Computed values

## Cu (Fm-3m), step along [010] on the (100) surface, Cu atom coordinated by 11 atoms within 3.03 Å, non-reconstructed (301) vicinal with single-height steps separating terraces of width 5.3 Å
DFT (PBEsol) results
outward displacement from the bulk position normal to the vicinal surface: 0.05 Å
average change from bulk in the lengths of bonds to neighboring atoms: -0.4 %
centre of the occupied d band (εd − EF): -2.81 eV

## CoSi2, A step (close-packed, with a square microfacet) on the (111) surface, CaF2-type, unreconstructed vicinal (335), 11.9 Å wide terraces terminated by a complete Si-Co-Si trilayer, monolayer-high step, lowest-energy edge (PBEsol, midpoint of the chemical potential range), 1 extra Si per period beyond the bulk and terrace composition, least coordinated atom Si (CN = 5), average for Si sites with CN = 6 within 2.76 Å
DFT (PBEsol) results
outward displacement from the bulk position normal to the vicinal surface: -0.09 Å
average change from bulk in the lengths of bonds to neighboring atoms: -1.6 %

## LiNbO3 (11-20) (R3c), LiNbO3-type structure, 15.4 Å slab, relaxed in the 1×1 cell, a corrugated cut whose sides interlock by 0.73 Å, with O outermost on both sides, for the O atom 1.54 Å below the outermost atom
r2SCAN meta-GGA results
remark: a lower structure may be missing
outward displacement from the ideal bulk position: 0.75 Å
in-plane shift Δr∥ from the bulk lattice site: 0.22 Å
partial charge from Bader analysis: -1.31 e
closest O-Li contact: 1.993 Å

## NiSi2, B step (close-packed, with a triangular microfacet) on the (111) surface, fluorite structure, unreconstructed, terrace ending in a whole Si-Ni-Si layer, one layer high, from the vicinal (221) surface with terraces 11.0 Å wide, second lowest-energy edge termination in PBEsol at midway chemical potentials, whose least coordinated atom is Ni with 4 neighbours, with 1 fewer Si atom per period than the crystal and its terraces would have, for the Ni atom with 4 neighbours within 2.80 Å
DFT (PBEsol) results
outward displacement from the bulk position normal to the vicinal surface: -0.23 Å
average change from bulk in the lengths of bonds to neighboring atoms: -3.5 %
centre of the occupied d band (εd − EF): -2.13 eV